DFT results

Within HSE06, Ta at the Hf position in ferroelectric orthorhombic hafnium oxide (charge -2, spin 1/2, about C1 symmetry, nucleus: O with 2 Hf at 2.03 to 2.10 Å and 1 Ta at 2.08 Å, 2.08 Å from the atom with the most spin) (remark: this charge is never the stable one; the electron may be partly the host's own) is found to have a ¹⁷O A-tensor eigenvalue of smallest magnitude of 2.98 MHz, an oxygen-17 hyperfine interaction tensor eigenvalue with the middle absolute value of 3.78 MHz, a ¹⁷O HFC principal value Aii (greatest in magnitude) of -10.9 MHz and a core correction A1c to the ¹⁷O Fermi-contact hyperfine coupling of 2.42 MHz.
N on O's site next to Si on Al's site in alpha-Al2O3 in R-3c (charge -1, spin 1/2, about C1 symmetry, nucleus: O with 3 Al at 1.77 to 1.89 Å, 2.49 Å from the atom with the most spin) was studied in HSE06 (remark: this charge is never the stable one), where its ¹⁷O A-tensor eigenvalue of smallest magnitude equals -88.2 MHz, its oxygen-17 hyperfine interaction tensor eigenvalue with the middle absolute value equals -88.3 MHz, its ¹⁷O HFC principal value Aii (greatest in magnitude) equals -126 MHz and its core correction A1c to the ¹⁷O Fermi-contact hyperfine coupling equals 8.79 MHz.